Compound & Symmetry & System & Functional & Remark & Ballistic conductance [G₀] & Ballistic conductance per cross-sectional area [×10¹⁵ S/m²] & Ratio to the bulk's ballistic conductance per area & Ratio to the bulk's conductivity (at the same constant relaxation time) \\
\hline
Al & Fm-3m & free-standing 0.95 nm diameter [111] nanowire, 31 atoms per repeat, 300 K, current along the wire & DFT-r2SCAN & not checked against measurements & 6.86 & 0.746 & 0.531 & 0.312 \\